Calculated properties

According to ωB97X-D3(BJ), gaseous In(OEt)⁻ (doublet, anion of: ethoxoindium) has a zero-point energy of 1.862 eV.
At the GGA-PBEsol level, Pca21-phase HfO2 in which Si fills adjacent cation planes normal to b in turn, on 6.25% of the cation sites (variable-cell relaxation to zero stress, Hf30Si2O64 supercell) (remark: not checked against measurements; uncertain, as one strain is very soft) shows a Hill bulk modulus of 201 GPa and a Hill shear modulus of 92 GPa.
At the LAK on r²SCAN geometries level, an O atom (bonded to 2 In and 1 Ga; 3.87 Å from the defect) at an O vacancy (charge 0; the missing O was bonded to 1 In and 2 Ga; nearest metals Ga at 1.6 Å, Ga at 1.8 Å, In at 2.2 Å, Ga at 3.2 Å and Ga at 3.5 Å) in amorphous In-Ga mixed oxide with a molar In-to-Ga ratio of 1:2 (remark: such values missed their lab check; a learned potential made the glass) shows a quadrupole coupling C_Q of ¹⁷O of 5.53 MHz.
According to r²SCAN+rVV10//rev-vdW-DF2, the reaction BH3* → BH2* + H* on Ru(10-11) (remark: the same calculation in rev-vdW-DF2 missed its lab check) has an activation barrier from the adsorbed reactant of 0.12 eV and an energy of the transition state relative to the gas-phase reactant of -3.18 eV.
At the HSE level, Zr on Si's site next to a vacancy of Si in alpha-quartz SiO2 in P3221 (charge -1, spin 1/2, about C1 symmetry, nucleus: O with 1 O at 1.32 Å and 1 Si at 1.71 Å, 1.32 Å from the atom with the most spin) shows a net p spin on the atom (in its PAW sphere) of 0.243 electrons.
According to rev-vdW-DF2, the reaction Ti(C2H5)CpCl2* → Ti(C2H4)CpCl2* + H* on Al-terminated γ-TiAl(110) (remark: this method missed its lab check; the barrier may be too low, as DFT didn't follow the whole path; the barrier may be far too high, as the path may not begin at the reactant's lowest pose) has an activation barrier from the adsorbed reactant of 0.98 eV.
At the r²SCAN level, an In atom (bonded to 6 O; to 5 O without the defect; 2.87 Å from the defect) at interstitial H (charge -1; as a hydroxyl; nearest metals In at 2.7 Å, In at 2.8 Å, In at 2.9 Å, Ga at 2.9 Å and Ga at 2.9 Å) in non-crystalline In–Ga–Zn oxide with [In]:[Ga]:[Zn] = 2:1:1 (remark: not checked against measurements; a learned potential made the glass; metals trap two of the electrons, and in HSE06 such forms are almost never as stable as charge +1; includes a lasting rearrangement of the glass; without the cell's charged background, about 0.2 eV higher per unit of positive charge; with the core hole its sign may differ) shows an initial-state In 1s binding-energy shift (relative to its element's mean in the defect-free film) of 0.05 eV and an initial-state In 1s binding-energy shift (relative to the same atom without the defect) of 0.29 eV.
According to HSE06 on r²SCAN geometries, an In atom (bonded to 5 O; 2.74 Å from the defect) at interstitial H (charge -1; as a hydroxyl; nearest metals In at 2.5 Å, Zn at 2.7 Å, In at 2.7 Å, In at 2.8 Å and Zn at 3.1 Å) in non-crystalline In–Ga–Zn oxide with [In]:[Ga]:[Zn] = 3:1:1 (remark: such values missed their lab check, which had only other elements; a learned potential made the glass; it may ionize in a larger cell; metals trap two of the electrons, and in HSE06 such forms are almost never as stable as charge +1) has a quadrupole coupling C_Q of ¹¹⁵In of 196 MHz.
According to ωB97M(2)//PBE0-D3(BJ), the gas-phase reaction RuCpEt(CO)2 + NH3 → RuCp(NH2)(CO)2 + C2H6 (remark: not checked against measurements; the barrier from the reactants' complex may be much higher) has an activation enthalpy at 298 K (one step, from separated reactants) of 254.9 kJ/mol.
At the r²SCAN-D4//ωB97X-D3(BJ) level, the product complex of the gas-phase protolysis IrCp(CO)2 + HI → IrI(CO)2 + CpH (spin-zero state) (remark: not checked against measurements) shows an enthalpy at 298 K relative to the separated reactants of -51.7 kJ/mol.
According to ωB97X-D3(BJ), gaseous ZrF2Cl2⁻ (doublet, anion of: dichlorodifluorozirconium) has a zero-point energy of 0.147 eV, a lowest harmonic wavenumber of 64 cm-1 and a highest harmonic wavenumber of 575 cm-1.
According to optB88-vdW//rev-vdW-DF2, CNH* dissociation to CN* + H* at the (111) surface of nickel (remark: the same calculation in rev-vdW-DF2 missed its lab check) has an activation barrier from the adsorbed reactant of 1.09 eV.
At the HSE06 ΔSCF on r²SCAN+rVV10 geometries level, a surface Zr atom (bonded to 6 O, and to S of the adsorbate; 1.2 Å below the adsorbate-free surface's top heavy atom) beside reacted BuSH (split into C4H9S (on Zr) and H (on O)) on hydroxylated monoclinic ZrO2(-111), with 4.5 bridging OH per nm² (coverage 0.75 per nm²) (remark: its lab check passed, but had no case like this; other products may be lower; less sure for a transition metal in a compound) shows a core-level Zr 3d5/2 binding-energy shift (relative to the substrate's own line) of -0.07 eV.
According to HSE06 on r²SCAN geometries, Ni substituting for Ga at a mixed (a+c) threading dislocation in GaN in #186 (slip vector 1/3⟨11-23⟩, slip plane (1-100), line sense [0001], minimum-energy core found, single defect in a cell 10.4 Å long along the line) (remark: not checked against measurements) has a most stable charge state (at the core, Fermi level at mid-gap) of 0.00 e, a most stable charge state (in the bulk, Fermi level at mid-gap) of 0.00 e, a transition level above the bulk valence band (0/-1, at the core) of 1.64 eV and a transition level above the bulk valence band (0/-1, in the bulk) of 1.67 eV.
At the r²SCAN ΔSCF on r²SCAN+rVV10 geometries level, a C atom (bonded to 3 H and Si; one of 3 alike) of intact adsorbed SiMe3(OEt) on amorphous HfO2 surface with OH at an areal density of 6.7 nm⁻² (0.84 nm⁻² coverage) (remark: not checked against measurements; one small patch, and a learned potential made the glass) shows a core-level C 1s binding-energy shift (relative to C bonded to 3 H and Si in gaseous SiMe3(OEt)) of -0.98 eV, an initial-state part of the C 1s shift (relative to C bonded to 3 H and Si in gaseous SiMe3(OEt)) of 0.20 eV and a final-state (screening) part of the C 1s shift (relative to C bonded to 3 H and Si in gaseous SiMe3(OEt)) of -1.18 eV.
According to r²SCAN, cleavage along the (11-20) plane of Al2O3 in #167 (corundum phase, O termination on both faces, interlayer spacing 0.54 Å at the cleavage plane) has a traction (at a rigid opening of 1.4 Å) of 18.1 GPa, a traction (at a rigid opening of 1.9 Å) of 8.31 GPa, a traction (at a rigid opening of 2.6 Å) of 2.76 GPa and a traction (at a rigid opening of 3.6 Å) of 0.58 GPa.